1. atomic H adsorbed on Ir(100): rev-vdW-DF2 minimum bond length from adsorbed-species hydrogen to surface iridium 1.80 angstrom